Formula, Theory, Result
P2/c NiWO4(010) on P63mc BeO(11-20), r2SCAN+rVV10, work of separation (WoS) 1.59 J m-2; minimum distance across the interface d_min 1.76 Å; interfacial dipole energy -0.795 eV
film of orthorhombic Sc₂S₃(001) on half-Heusler LiAlGe(110), r2SCAN+rVV10, work of separation (WoS) 0.643 J m-2; minimum distance across the interface d_min 2.38 Å; interfacial dipole energy 0.430 eV
film of tetragonal WSi₂(001) on tetragonal Ti₅Si₄(001), r2SCAN+rVV10, work of separation (WoS) 4.15 J m-2; minimum distance across the interface d_min 2.33 Å; contact potential difference 0.607 eV
film of orthorhombic PtGe(011) on tetragonal Pd₄S(110), r2SCAN+rVV10, work of separation (WoS) 3.00 J m-2; minimum distance across the interface d_min 2.45 Å; contact potential difference 0.0819 eV